Calculated properties

| Compound | System | Method | Result |
|---|---|---|---|
| bare (110) face of NiAl | W atom (bonded to 5 Cl, and to Ni of the surface) of intact adsorbed WCl5, θ = 1.08 nm⁻² | r2SCAN on r2SCAN+rVV10 geometries | ground-state partial charge on W from Bader analysis 1.65 e; spin magnetic moment localised on the tungsten site in the ground state (GS) 1.50 Bohr magnetons |
| wurtzite Al0.67Sc0.33N with Ti on 8.33% of the cation sites and C on 8.33% of the anion sites | stress-free, one quasi-random Al28Sc16Ti4C4N44 cell | r2SCAN | ε_⊥(0) relative to c at fixed strain 10.55; ε_33^S (static) 15.54 |